Computed values

Al at the Si site near the interface of nitrided SiO2 over 4H-SiC(11-20), site 2.1 Å into 4H-SiC from slab interface 1; hybrid DFT (HSE06) (remark: one site in one model; shallow levels aren't counted); stable charge state in the p-type limit (E_F at the top of the 4H-SiC valence band): 0.00 e; thermodynamically stable charge state with the Fermi level at the 4H-SiC CBM: -1 e